Simulation summary

compound  case  theory  remark  C 1s XPS binding energy referred to the vacuum level of the surface before adsorption and calibrated to a single measured peak [eV]
amorphous SiO2 bearing 4.1 silicon-bound CH3 groups per square nanometer  C atom (in CH3; bonded to 3 H, and to Si of the surface) of reacted InMe3 (split into C2H6In (on O) and CH3 (on Si)), coverage 0.69 × 10¹⁴ cm⁻²  PBEsol ΔSCF on r2SCAN+rVV10 geometries  its lab check passed, but had no case like this; one small patch, and a learned potential made the glass; other products may be lower  289.74